Calculations on CaErAgTe₃ in P2₁/m with r2SCAN+rVV10 yield a nearest-neighbour bond length d(Ag–Te) of 2.78 Å, a nearest-neighbour bond length d(Er–Te) of 3.03 Å and a nearest-neighbour bond length d(Ca–Te) of 3.21 Å.
Calculations on K₂TbYTe₄ in P2/m with r2SCAN+rVV10 yield an average electron effective mass of 0.49 m₀.
With r2SCAN+rVV10, we obtain for Ag₂MnSiSe₄ in I-42m an average Bader volume of Ag of 23.1 Å³, an average Bader volume of Mn of 15.8 Å³, an average Bader volume of Si of 8.8 Å³ and an average Bader volume of Se of 31.2 Å³.
Calculations on Ta2RhPd in I4/mmm with DFT (r2SCAN) (remark: metallic, and in good metals electrons carry most of the heat) yield a K/μ of 2.99, a speed of longitudinal sound waves of 4.81 km s⁻¹, a vt of 2.32 km s⁻¹, a Debye-averaged speed of sound of 2.60 km s⁻¹, a θD of 309 K and a κ_min of 0.83 W/(m K).
Calculations on Cu₂AlSe₂S in Cc with DFT (r2SCAN) yield a nearest-neighbour bond length d(Al–S) of 2.30 Å, a nearest-neighbour bond length d(Cu–S) of 2.30 Å and a nearest-neighbour bond length d(Cu–Se) of 2.37 Å.
With DFT (r2SCAN), we obtain for Nb2Se2S in P21/m an absorptive part of the interband relative permittivity at 3 eV of 11 and an absorptive part of the interband relative permittivity at 5 eV of 11.
With hybrid DFT (HSE06), we obtain for C12H18 in R-3 a calculated E_gap of 4.94 eV.
With DFT (r2SCAN), we obtain for 193Ir Mössbauer spectroscopy of Ca₂IrAgC in P4/mmm an isomeric shift of iridium referred to Ir metal of 1.69 mm/s.
With hybrid DFT (HSE06), we obtain for MgCd4S5 in I-4 a calculated E_gap of 2.59 eV.
With r2SCAN+rVV10, we obtain for Ag₂ZnGeTe₄ in I-4 an electron effective mass in the ab plane of 0.17 m₀ and an electron effective mass me* along the c direction of 0.15 m₀.
With r2SCAN+rVV10, we obtain for Na₂CeCl₆ in R-3 a number of electrons in occupied 5d states per Ce atom of 2.0, a number of electrons in occupied 4f states per Ce atom of 1.0, a band center ε_4f − E_VBM of occupied Ce states of -0.51 eV, a number of electrons in occupied 3p states per Cl atom of 5.4 and a band center ε_3p − E_VBM of occupied Cl states of -0.89 eV.
Calculations on Sr3Ag2Zn2 in C2/m with DFT (r2SCAN) yield an absorptive part of the interband relative permittivity at 3 eV of 4.0 and an absorptive part of the interband relative permittivity at 5 eV of 2.6.
Calculations on MnPd₄PtP in P4/mmm with DFT (r2SCAN) yield a number of electrons in occupied 3d states per Mn atom of 5.4, an occupied Mn 3d band centre relative to EF of -2.92 eV, a number of electrons in occupied 4d states per Pd atom of 9.2, an occupied Pd 4d band centre relative to EF of -3.20 eV, a number of electrons in occupied 5d states per Pt atom of 9.2 and an occupied Pt 5d band centre relative to EF of -2.82 eV.
With DFT (r2SCAN), we obtain for Pt₂NiAl in Fm-3m a DOS at EF of 0.73 per eV per atom.
Calculations on LiMnHfS4 in Imma with DFT (r2SCAN) yield an atomization energy per atom with SOC of 4.65 eV atom⁻¹.
Calculations on CH₅MnO₄P in Pnma with r2SCAN+rVV10 (remark: elastically unstable) yield a density ρ of 2.35 g/cm^3.
With r2SCAN shifted to the HSE06 gap, we obtain for DyAgSe₂ in I4₁md (remark: 4f levels left out) a calculated excess of the optical onset over the energy gap of 1.17 eV, a photon energy hν at the 10 per micron onset of direct absorption of 3.13 eV, an α_dir(589 nm) of 0.00 per μm and a theoretical maximum power conversion efficiency of a 0.5 μm thick solar cell from direct absorption of 4.9 %.
With DFT (r2SCAN), we obtain for K3(CO3)2 in Pnnm an elastic modulus c11 of 45.0 GPa, an elastic modulus c12 of 22.5 GPa, an elastic modulus c13 of 23.3 GPa, an elastic modulus c22 of 41.7 GPa, an elastic modulus c23 of 14.9 GPa and an elastic modulus c33 of 36.7 GPa.
With DFT (r2SCAN), we obtain for Sc4Ru7As6 in Im-3m an average Bader volume of Sc of 10.2 Å³, an average Bader volume of Ru of 16.9 Å³ and an average Bader volume of As of 17.8 Å³.
Calculations on Sr2MnNbO6 in I4/m with r2SCAN+U yield an average Bader volume of Sr of 15.8 Å³, an average Bader volume of Mn of 7.6 Å³, an average Bader volume of Nb of 8.7 Å³ and an average Bader volume of O of 12.9 Å³.
With DFT (r2SCAN), we obtain for Y₃Cu₂Ag in P4/mmm a DOS at EF of 0.55 per eV per atom.
Calculations on Zr₃Ta in Cmcm with DFT (r2SCAN) yield an avg. Bader charge (Zr) of 0.55 e and an avg. Bader charge (Ta) of -1.65 e.
Calculations on Eu₂Ge in Pnma with DFT (r2SCAN) yield a Vzz at the Ge nucleus of 1.43 ×10²¹ V/m², a (Vxx − Vyy)/Vzz at the Ge site of 0.25, a Ge quadrupolar coupling constant CQ (absolute value) of 6.80 MHz and a highest Ge NQR frequency of 1.13 MHz.
With r2SCAN+rVV10, we obtain for W2TeSe2S in P3m1 an avg. Bader charge (W) of 1.13 e, an avg. Bader charge (Te) of -0.31 e, an avg. Bader charge (Se) of -0.59 e and an avg. Bader charge (S) of -0.76 e.